crystal  symmetry  system  theory  remark  result
Ge$_{2}$Si$_{3}$  Cm  -3% biaxial strain parallel to (010), zero out-of-plane strain  CHGNet 0.3.0 (machine-learned potential)  -  total energy per atom referenced to zero strain 22.45 meV per atom; average in-plane stress (σ$_{xx}$ + σ$_{yy}$)/2 (tensile > 0) -5.981 GPa
PdAuSn$_{8}$  C222  +2% biaxial strain parallel to (001)  PBE  doubtful  total energy per atom referenced to zero strain 4.825 meV per atom
TaVO$_{5}$  Pnma  -2.4% biaxial strain parallel to (001)  PBEsol  -  total energy per atom referenced to zero strain 10.15 meV per atom; average in-plane stress (σ$_{xx}$ + σ$_{yy}$)/2 (tensile > 0) -3.926 GPa
Sn$_{2}$Si$_{3}$Ge$_{5}$  I$\bar{4}$m2  +2.4% biaxial strain parallel to (001)  vdW-DF  doubtful  total energy per atom referenced to zero strain 8.881 meV per atom
NaNbO$_{3}$  R3m  +2.4% biaxial strain parallel to (0001)  PBE  -  total energy per atom referenced to zero strain 10.86 meV per atom; average in-plane stress (σ$_{xx}$ + σ$_{yy}$)/2 (tensile > 0) 5.590 GPa
Mg$_{2}$Zn$_{5}$O$_{7}$  R3m  +0.5% biaxial strain parallel to (10$\bar{1}$0)  PBEsol  -  total energy per atom referenced to zero strain 0.296 meV per atom; average in-plane stress (σ$_{xx}$ + σ$_{yy}$)/2 (tensile > 0) 0.933 GPa
Ni2Ag3Cu2Ga  Pmmm  -3% biaxial strain in the (001) plane  LDA  doubtful: it includes the strain energy of another functional's geometry  total energy per atom referenced to zero strain -10.89 meV per atom
WMoGe2Si2  Amm2  +1% biaxial strain in the (001) plane  PET-MAD-S 1.6 (machine-learned potential)  -  total energy per atom referenced to zero strain 3.663 meV per atom; average in-plane stress (σ$_{xx}$ + σ$_{yy}$)/2 (tensile > 0) 4.119 GPa
cuprite (Cu$_{2}$O)  -  +4.5% uniaxial strain parallel to [110]  PBE+D4  -  total energy per atom referenced to zero strain 1.262 meV per atom; applied uniaxial stress (σ > 0 for tension) 0.755 GPa
SiGe  Pmma  +2.4% biaxial strain parallel to (100)  PBEsol  -  total energy per atom referenced to zero strain 13.70 meV per atom; average in-plane stress (σ$_{xx}$ + σ$_{yy}$)/2 (tensile > 0) 4.143 GPa
TiTa$_{2}$NbC$_{4}$  Cmmm  -0.8% biaxial strain parallel to (001)  MACE-MPA-0 (machine-learned potential)  -  total energy per atom referenced to zero strain 3.004 meV per atom; average in-plane stress (σ$_{xx}$ + σ$_{yy}$)/2 (tensile > 0) -5.561 GPa
δ-TiN  -  -0.5% uniaxial strain parallel to [110]  PET-OMAD-S (machine-learned potential)  -  total energy per atom referenced to zero strain 0.278 meV per atom; applied uniaxial stress (σ > 0 for tension) -1.917 GPa
PbTiCl$_{3}$I$_{3}$  -  2D sheet, strained +1.6% along both in-plane axes  PBEsol  -  total energy per atom referenced to zero strain 0.479 meV per atom; mean in-plane 2D stress (positive = tensile) 0.210 N/m
CuAu-ordered Ga$_{2}$SbAs  -  +1.6% biaxial strain parallel to (110), zero out-of-plane strain  PBE  -  total energy per atom referenced to zero strain 4.758 meV per atom; average in-plane stress (σ$_{xx}$ + σ$_{yy}$)/2 (tensile > 0) 1.798 GPa
CsCl-type NiMn  -  +2% biaxial strain parallel to (001)  PBEsol  doubtful  total energy per atom referenced to zero strain 3.067 meV per atom
MgZn$_{4}$O$_{5}$  P3m1  +3% uniaxial strain parallel to [1$\bar{1}$00]  PET-OMat-S (machine-learned potential)  -  total energy per atom referenced to zero strain 4.342 meV per atom; applied uniaxial stress (σ > 0 for tension) 3.809 GPa
Zn$_{2}$ScAl$_{3}$O$_{8}$  R$\bar{3}$m  +1.6% biaxial strain parallel to (0001)  PBEsol  -  total energy per atom referenced to zero strain 5.597 meV per atom; average in-plane stress (σ$_{xx}$ + σ$_{yy}$)/2 (tensile > 0) 5.683 GPa
GaNbC2  P63mc  +3% biaxial strain in the (11-20) plane, other dimensions held  PBEsol  doubtful  total energy per atom referenced to zero strain 23.21 meV per atom
HfZr$_{3}$O$_{8}$  P$\bar{4}$m2  +1.5% biaxial strain parallel to (001), zero out-of-plane strain  PET-OMat-S (machine-learned potential)  -  total energy per atom referenced to zero strain 8.807 meV per atom; average in-plane stress (σ$_{xx}$ + σ$_{yy}$)/2 (tensile > 0) 7.897 GPa
15R-SiC  R3m  +2.25% shear strain between [0001] and [11-20]  PET-MAD-S 1.6 (machine-learned potential)  -  total energy per atom referenced to zero strain 2.338 meV per atom; shear stress τ 3.279 GPa
Li$_{6}$O$_{2}$ClBr  P4/mmm  +2% biaxial strain parallel to (001), zero out-of-plane strain  MACE-MPA-0 (machine-learned potential)  -  total energy per atom referenced to zero strain 3.918 meV per atom; average in-plane stress (σ$_{xx}$ + σ$_{yy}$)/2 (tensile > 0) 2.378 GPa
Ge2HfN4  Cc  +0.5% biaxial strain in the (100) plane  SevenNet-0 (machine-learned potential)  -  total energy per atom referenced to zero strain 0.565 meV per atom; average in-plane stress (σ$_{xx}$ + σ$_{yy}$)/2 (tensile > 0) 1.481 GPa
Sb4Se3Te3  -  sheet, +1.5% biaxial strain in its plane  r2SCAN  -  total energy per atom referenced to zero strain 2.922 meV per atom; mean in-plane 2D stress (positive = tensile) 1.011 N/m
Ga$_{3}$AlP$_{3}$As  Amm2  -2.4% uniaxial strain parallel to [100]  PET-OMAD-S+D3(BJ) (machine-learned potential)  -  total energy per atom referenced to zero strain 4.384 meV per atom; applied uniaxial stress (σ > 0 for tension) -2.902 GPa